O interstitial solute at the Sigma 5 (310) symmetric tilt grain boundary with tilt axis [001] in CsCl-type NiAl, solute coverage of one atom per 0.78 nm² by RPBE (remark: not checked against measurements) -> Rice-Wang strengthening energy per solute atom (positive = strengthening, negative = embrittling), solute in its most stable site on either fracture surface -1.43 eV